Simulation summary

amorphous MoO3 with 4.1 OH/nm² (model of the native oxide on Mo), reaction hexyne → C6H10* (in which its C bonds to the surface's O; hexyne = 3-hexyne), supercell area of 1.46 nm² by r2SCAN+rVV10 (remark: one patch of a glass that a learned potential made) => C-O distance at the transition state (a bond that the reaction forms, shorter of two) 1.79 Å, C-O distance at the transition state (a bond that the reaction forms, longer of two) 2.25 Å, lower bound on the saddle-point imaginary frequency 394 cm-1
aqueous-phase [In(C2H6O7P2)(OH)(H2O)3], octahedral, singlet, ligand bound by 2 phosphoryl O, protonated at alcohol O and phosphoryl O ×2; ligand, in any protonation state: 1-hydroxyethane-1,1-diphosphonate by ωB97M-V/SMD//B3LYP-D4 with no outer waters => q_IAO(In) 1.60 e, intrinsic atomic orbital charge on the 1-hydroxyethane-1,1-diphosphonate ligand -1.53 e, q_IAO(OH ligand) -0.53 e, mean IAO fragment charge per aquo ligand 0.15 e, intrinsic atomic orbital (IAO) charge of the most positive hydrogen 0.443 e
gas-phase reaction Zr(NHMe)(NMe2)3 → Zr(NMe2)3 + NHMe by PBE0-D3(BJ) => length of the Zr-N bond to the dissociating ligand before dissociation 2.052 Å, total Mayer-Wiberg bond order to the leaving ligand 0.99, relaxed force constant (1/compliance constant) of the scissile bond 277 N/m, net charge on the dissociating ligand in the undissociated reactant from Bader analysis -0.60 e, vertical electronic dissociation energy (unrelaxed fragments) 411 kJ/mol
Cu(111) (clean surface), C atom (bonded to 4 C) of intact adsorbed tBuCOOH, surface concentration Γ = 1.14 nm⁻² by PBEsol ΔSCF on r2SCAN+rVV10 geometries (remark: its lab check passed, but had no case like this; the hole is probably overscreened in this small cell; a charge-transfer final state, so the main line may lie higher) => C 1s core-electron binding energy (CEBE) from E_F on a scale anchored to one measured line 285.97 eV
the (103) twin boundary in C54 TiSi2, with a the shortest axis and c the longest by r2SCAN + Landauer transport (remark: this method missed its lab check on pure metals' clean boundaries) => Sharvin-corrected specific resistance 1.14 fΩ m², average probability of electron reflection 40.0 %, Landauer conductance per unit cross-sectional area 0.3522 ×10¹⁵ S/m²
Si-I, Hf in an interstitial position, charge +2, spin 1, about C3v symmetry, nucleus: Si with 4 Si at 2.35 to 2.36 Å, 4.53 Å from the atom with the most spin, mean of 6 alike by r2SCAN on HSE06 geometries (remark: the ground state is unsure) => atomic spin population (Voronoi partitioning) 0.009 electrons
gaseous Mg(iPr-amd)2, name: bis(N,N'-diisopropylacetamidinato)magnesium by ωB97M-V without VV10//ωB97X-D3(BJ) (remark: not checked against measurements) => isotropic static electronic polarizability 37.3 Å³
gaseous GaMe3(NH3)⁺, doublet, cation of: amminetrimethylgallium by ωB97X-D3(BJ) => charge on the Ga atom from Hirshfeld population analysis (HPA) 0.54 e, Hirshfeld charge q of the least positively charged methyl ligand -0.06 e, highest Hirshfeld charge on any one methyl ligand 0.22 e, Hirshfeld charge of the ammine ligand 0.37 e, Ga Hirshfeld spin population 0.13, lowest methyl ligand spin population (Hirshfeld) 0.05
Cu(C3H3N2)2⁻ (aq), linear, singlet, ligand bound by 2 ring N; ligand, in any protonation state: pyrazole by ωB97M-V/SMD//B3LYP-D4 with no outer waters => WBI between Cu and the donor N atom in the ligand ring 0.30
Sr-doped polar orthorhombic HfO2 (Pca2₁) with Sr on 3.12% of cation sites and charge-compensating vacancies on 1.56% of O sites, (111) film with ε_xx = ε_yy = 0% in the film plane, one Hf31SrO63 SQS supercell, homogeneous reversal, former spacer layers carrying the polarization afterwards and former polar layers acting as spacers by r2SCAN+rVV10 (remark: not checked against measurements; another path to the same state is lower) => switching barrier E_b 92.3 meV per formula unit
CpIr(CO)2/SiH2Cl2 thermal ALD process for IrSi on Si-terminated IrSi(011) (b < a < c), doses: 10 Pa for 2 s then 100 Pa for 10 s, with 5 s purges by a mean-field microkinetic model on rev-vdW-DF2 (worse than guessing on published processes) (remark: this model missed its lab check; growth from the precursor alone may be false; the precursor already loosens a ligand as it lands; the model has no sink for the precursor's carbon, so any that stays limits growth; some by-products' volatility is assumed; no growth of IrSi, with solid C favoured; that may be false, as this functional puts deposition too far uphill; not yet steady) => net Ir gain per ALD cycle at a substrate temperature of 200 °C 0.00 atoms/nm², net Si gain per ALD cycle at a substrate temperature of 200 °C 0.0058 atoms/nm²
SiO2/4H-SiC structure (polar faces) after nitridation, model's 3 O atoms bonded to one C and one Si in the amorphous SiO2 in a stack by PBEsol on HSE06 geometries (remark: atoms' shifts narrowly missed their lab check; one small model of the interface) => mean initial-state O 1s binding energy shift relative to the average in the amorphous SiO2 interior 0.60 eV, lowest initial-state O 1s BE shift with respect to the average line position inside the a-SiO2 0.49 eV, max. initial-state O 1s BE shift (vs. mean BE inside the a-SiO2) 0.74 eV
reaction SiH* → H* + Si* on Mo/Si-terminated tetragonal MoSi2(110) by rev-vdW-DF2 => TS Si···H distance (bond cleavage) 2.08 Å, imaginary frequency of the transition state (magnitude, rigid slab) 191 cm-1, net adsorbate charge at the transition state from Bader analysis -0.08 e, ZPE(TS) − ZPE(reactant state) -0.06 eV
amorphous In-Ga-Zn-O (In:Ga:Zn = 1:3:2), O atom (bonded to 1 Ga and 2 Zn at 1.79 to 1.97 Å), non-defective cell, melt-quench realization 7 by HSE06 on r2SCAN geometries (remark: such values missed their lab check; a learned potential made the glass) => ¹⁷O NMR quadrupolar coupling parameter C_Q 5.48 MHz
yttrium- and germanium-doped Pca2_1 ZrO2 with the two dopants on 6.25% and 3.12% of the cation sites respectively and 1.56% of the O sites vacant for charge compensation, stress-free, one Zr29Y2GeO63 SQS, homogeneous ferroelectric reversal along the tetragonal-mediated path by LDA (remark: not checked against measurements) => switching barrier E_b 28.4 meV per formula unit, E_reversed − E_initial (dopants fixed in place) 25.3 meV per formula unit, spontaneous polarization P_s (half the switched charge along c) 45.7 μC/cm²
amorphous SiO2 with 4.1 OH per 100 Å² of surface, reaction O-H* + Ru(EtCp)(dmpd) → O-Ru(EtCp)* + Hdmpd (Ru(EtCp)(dmpd) = (2,4-dimethylpentadienyl)(ethylcyclopentadienyl)ruthenium) at a full inhibitor layer of acetic acid (bound by AcOH + OH* → C2H3O2* + H2O; 3.4 per nm²), 1.45 nm² supercell, gas pressure 10 Pa by transition-state theory on ωB97M-V//r2SCAN+rVV10 (remark: not checked against measurements; from a constrained structure, not a true saddle; one patch of a glass that a learned potential made; the slab has a lower form; with estimated vibrations) => log10 of the reverse rate constant in s⁻¹ at 250 °C 10.0, log10 of the reaction probability at 250 °C -15.4
H-transfer step from adsorbed CH2CO to the Ru(10-11) surface, CH2CO* → CHCO* + H* by RPBE//rev-vdW-DF2 (remark: not checked against measurements) => ΔE of reaction with adsorbates at infinite separation -0.13 eV
elementary step HCOOH* + Cl* → HCOO* + HCl* on Rh(211) by optB88-vdW//rev-vdW-DF2 (remark: the same calculation in rev-vdW-DF2 missed its lab check; freeing the products takes more than this barrier; a reactant or product has no intact minimum) => E_TS − E_IS, with the reactants adsorbed separately as the initial state 0.85 eV
amorphous Ta2O5 with 4.7 OH per 100 Å² of surface, reaction O-[C4H12NSi]* + HfCl4 → O-HfCl3* + [C4H12NSi]Cl at a full inhibitor layer of bis(dimethylamino)dimethylsilane (bound by SiMe2(NMe2)2 + H* → SiC4H12N* + C2H7N; 3.1 per nm²), less one molecule per cell,, supercell area of 1.27 nm² by ωB97M-V//r2SCAN+rVV10 (remark: not checked against measurements; one patch of a glass that a learned potential made; the slab has a lower form) => transition-state energy relative to the separated reactants 0.42 eV, reaction energy before product desorption, relative to the separated reactants -0.84 eV
CoSi in P2_13, #198, off-center F on Co's site by RPBE + defect scattering theory (remark: not checked against measurements; only the initial slope, as a whole at.% may add far less; may not be converged with the cell's size) => residual resistivity per atomic percent in the dilute limit 762 μΩ cm per at.%
short-circuited metal-ferroelectric-metal capacitor with (001)-oriented Pca21 ZrO2 and RuAl(110) electrodes, sharp-interface monodomain model, 8 cation planes, RuAl (CsCl prototype) strained to the film's in-plane cell, cubic fluorite reference for P by PBEsol with a finer k-mesh on r2SCAN+rVV10 geometries (remark: the same calculation in HSE06 missed its lab check) => n-type Schottky barrier with polarisation pointing away from the interface 1.34 eV, conduction-band offset from the electrode Fermi level (P toward the interface) 1.52 eV, hole Schottky barrier height with polarization pointing away from the interface 2.50 eV, hole barrier Φ_h at the interface with positive bound polarization charge 2.33 eV
clean (110) surface of RuAl, N atom (bonded to H and 2 C, and to Ru of the surface) of intact adsorbed HNEt2, surface concentration Γ = 1.00 nm⁻² by r2SCAN ΔSCF on r2SCAN+rVV10 geometries (remark: not checked against measurements) => core-level N 1s binding-energy shift (relative to N bonded to H and 2 C in gaseous HNEt2, after adding the adsorbate-free surface's work function) 0.36 eV, initial-state part of the N 1s shift (relative to N bonded to H and 2 C in gaseous HNEt2, after adding the adsorbate-free surface's work function) 2.94 eV, final-state (screening) part of the N 1s shift (relative to N bonded to H and 2 C in gaseous HNEt2, after adding the adsorbate-free surface's work function) -2.58 eV
single Ir atom adsorbed on Al(111) by transition-state theory on r2SCAN+rVV10 (remark: this method missed its lab check on barriers; the adatom is metastable, as it's lower once it enters or rearranges the surface; the prefactor is assumed, and may be tenfold off) => k_ex per path, adatom ↔ surface atom (T = 25 °C) 2.6e+08 s⁻¹, k_ex per path, adatom ↔ surface atom (T = 100 °C) 2.5e+09 s⁻¹, k_ex per path, adatom ↔ surface atom (T = 250 °C) 3.5e+10 s⁻¹, k_ex per path, adatom ↔ surface atom (T = 400 °C) 1.6e+11 s⁻¹
low-density amorphous structure of InGaZnO4 at 5.53 grams per cubic centimetre, Ga atom (bonded to 4 O; 3.41 Å from the defect) at an O vacancy holding two H (charge 0; as two H on metals; the missing O was bonded to 3 In and 1 Ga; nearest metals Ga at 1.9 Å, In at 2.3 Å, In at 2.4 Å, In at 2.8 Å and In at 3.6 Å) by r2SCAN (remark: not checked against measurements; a learned potential made the glass; includes a lasting rearrangement of the glass; with the core hole its sign may differ) => initial-state ΔBE(Ga 1s) vs. the Ga mean in the defect-free film 0.30 eV, Ga 1s BE shift (initial state only, same atom, defective minus pristine) -0.02 eV
Al2O3 (amorphous, 7.2 surface F per nm²), surface O atom (bonded to Al, and to Ta of the adsorbate; 0.5 Å above the adsorbate-free surface's top heavy atom) beside intact adsorbed TaCl5, surface concentration Γ = 0.90 nm⁻² by r2SCAN+rVV10 (remark: one small patch, and a learned potential made the glass; the surface is metastable, as it has a lower form; a bond of the surface opens) => bond length d(O-Al) 1.75 Å, surface–adsorbate O–Ta bond length 1.86 Å
the gas-phase ion-pair formation e⁻ + AlCl2(NMe3) → AlCl(NMe3)⁺ + Cl⁻ + e⁻ by CCSD(T)//ωB97X-D3(BJ) (remark: not checked against measurements) => thermochemical reaction threshold ΔE(0 K) 7.14 eV
Co(0001) surface with a full monolayer of hydrogen adsorbed at fcc sites, butanethiol adsorbed, supercell area of 0.84 nm² by rev-vdW-DF2//r2SCAN+rVV10 (remark: not checked against measurements) => energy change on adsorption of the intact molecule (negative if bound) -0.53 eV
hydrogenated amorphous silicon carbonitride (a-SiCN:H, 39 at.% H, Si36N22C28H54 cell), reaction Si-H + H2 → Si-H + H2 of one molecule with one Si-H bond, at one 1.46 Å bond picked for a low product, with the attacked Si bonded to 1 H and 3 N, and the leaving H to 1 Si, with the molecule beside it, before it reacts by r2SCAN+rVV10 (remark: the glass is a bond-switching model) => net atomic charge on the attacked Si (Bader) 3.00 e, AIM charge on the departing hydrogen atom -0.71 e, Bader charge q of the attacking H from the incoming molecule -0.01 e, net Bader charge on the transferring H 0.00 e
wz-AlN:B,Gd with 4.17% B and 4.17% Gd as percentages of all cation sites, fully relaxed, single Al44B2Gd2N48 SQS by r2SCAN+rVV10 (remark: not checked against measurements) => a-axis length 3.112 Å, c lattice parameter 4.982 Å
gaseous SiH2(OMe), name: dihydrido(methoxo)silicon by binary-encounter-Bethe (BEB) theory on Hartree-Fock orbitals with an ωB97M-V threshold (remark: not checked against measurements) => Maxwellian electron-impact ionization rate coefficient at T_e = 2 eV 3.5e-16 m³/s, Maxwellian electron-impact ionization rate coefficient at T_e = 3 eV 2.1e-15 m³/s, Maxwellian electron-impact ionization rate coefficient at T_e = 5 eV 1.2e-14 m³/s, Maxwellian electron-impact ionization rate coefficient at T_e = 10 eV 5.7e-14 m³/s
gas-phase reaction Si(NEtMe)4 → Si(NHMe)(NEtMe)3 + C2H4 by r2SCAN-D4//PBE0-D3(BJ) (remark: not checked against measurements) => ΔH_rxn at 298 K 85.1 kJ/mol
TiO2 (anatase, 8 f.u.) with 2 of the Ti sites occupied by Y and 1 of the O sites vacant, lowest in energy of the arrangements tried, cell shape and volume relaxed by LDA (remark: the same calculation in r2SCAN+rVV10 missed its lab check; the anatase cell is probably only metastable; the anatase cell is partly reconstructed; these methods wrongly put other TiO2 phases below rutile) => energy relative to rutile -77.9 meV per formula unit